First-principles data

crystal & symmetry & functional & E$_f$ [eV/atom] \\
\hline
tetragonal thallium ruthenium oxide (Tl$_8$Ru$_8$O$_{27}$) & P$\bar{4}$m2, No. 115 & r2SCAN meta-GGA & -1.1 \\
monoclinic Mg$_8$Hg$_6$AlRuTe$_{16}$ & Cm, No. 8 & r²SCAN+rVV10 & -0.5 \\
trigonal Sc$_6$Ta$_3$C$_6$S$_2$Br & P$\bar{3}$m1, No. 164 & DFT (PBEsol) & -1.1 \\
cubic molybdenum antimonide (Mo$_3$Sb) & Pm$\bar{3}$n, No. 223 & r2SCAN meta-GGA & 0.1 \\
hexagonal LiAlSi$_2$C$_3$ & P6$_3$/mmc, No. 194 & r2SCAN meta-GGA & -0.1 \\
tetragonal sodium yttrium iridium silicide (Na$_2$YIr$_4$Si$_4$) & I4/mmm, No. 139 & r2SCAN meta-GGA & -0.8 \\
hexagonal strontium calcium arsenide (Sr$_3$Ca$_2$As$_3$) & P6$_3$/mcm, No. 193 & r²SCANh & -1.3 \\
tetragonal SnGe$_4$Si & P4$_2$/n, No. 86 & r²SCAN+rVV10 & 0.1 \\
orthorhombic scandium hafnium carbide (ScHfC) & Pnma, No. 62 & r2SCAN meta-GGA & -0.6 \\
Y4Bi3Sb & Pm-3m & r²SCAN+rVV10 & -1.2 \\
tetragonal lanthanum copper antimonide (La$_4$CuSb$_4$) & P$\bar{4}$m2, No. 115 & r2SCAN meta-GGA & -1.3 \\
BiAs & R-3c & r²SCAN+rVV10 & 0.1 \\